CrTaV4 in F-43m, Nb-on-Ta substitution (Nb_Ta), 1/4 substitution | r2SCAN meta-GGA | electronic density of states near the Fermi level (within about 0.4 eV) 0.612 states/eV per atom